First-principles data

At the PET-OMAD-S (machine-learned potential) level, monoclinic As2 Ga1 In2 Sb1 (space group Cm, No. 8) shows a lowest zone-center optical phonon frequency (negative if imaginary) of 46.16 cm⁻¹, a mean κ_lat (T = 300 K) of 8.850 W m-1 K-1 and an isotopically pure lattice thermal conductivity κ_pure at 300 K, averaged over x, y and z of 8.884 W m-1 K-1.

According to LDA, rhombohedral Cd4 S2 Sn1 Te3 (space group R3m, No. 160) (remark: doubtful: the gap is so narrow that the bands may be inverted) has a direction-averaged hole mass mh (harmonic mean) of 0.203 m₀.

According to MEAM (force field), tetragonal Co1 Ni5 (space group P4/mmm, No. 123) (-0.8% uniaxial strain along [110]) (remark: without LO-TO splitting) has a highest phonon wavenumber at q = 0 (without LO–TO splitting) of 320 cm⁻¹.

According to PET-OMAD-S (machine-learned potential), Ba2AgCuS4 (space group P4/mmm) (remark: without LO-TO splitting) has a highest phonon wavenumber at q = 0 (without LO–TO splitting) of 295 cm⁻¹.

At the GGA-PBEsol level, L12 Ni3Ge (space group Pm-3m, No. 221) (-4.5% biaxial strain in the (111) plane) shows a lowest zone-center optical phonon frequency (negative if imaginary) of 156.5 cm⁻¹.

According to PBEsol+D3(BJ), monoclinic copper(I) selenide (space group C2/m, No. 12) has a density of states N(E) averaged over approximately EF ± 0.2 eV of 0.149 states/eV per atom.

At the HSE level, tetragonal In1 Na1 O4 Pb1 (space group I-4, No. 82) shows a computed band gap of 2.52 eV.

According to HISS, ZrSc2Pt3Pd3In3 (space group Imm2) (+2% biaxial strain in the (100) plane, other dimensions held) has a density of states N(E) averaged over approximately EF ± 0.4 eV of 0.388 states/eV per atom, a strain energy of 14.18 meV/atom and an avg. in-plane stress (+ = tension) of 6.128 GPa.

According to PET-OMat-S (machine-learned potential), orthorhombic Hf4 Sc1 Ti1 (space group Amm2, No. 38) (+2.4% biaxial strain in the (100) plane, other dimensions held) has a strain energy of 17.44 meV/atom and an avg. in-plane stress (+ = tension) of 5.074 GPa.

According to GGA-PBEsol, orthorhombic Ca1 Cu4 Si4 Sr1 (space group Cmmm, No. 65) (remark: doubtful: the k-mesh, or the interpolation on it, may be too coarse) has a lattice parameter a of 5.762 Å and a cell parameter along the c axis of 5.789 Å.

At the PET-OMAD-S (machine-learned potential) level, trigonal Cd3 Hg2 Mg1 Se6 (space group P3m1, No. 156) shows a G_VRH of 13.02 GPa, an E_Hill of 35.92 GPa, a stiffness matrix element C11 of 68.16 GPa, a stiffness matrix element C12 of 44.45 GPa, a stiffness matrix element C13 of 36.12 GPa and a stiffness matrix element C33 of 77.64 GPa.

According to r²SCAN, NiV (space group Pm-3m) has a computed band gap of 0.00 eV.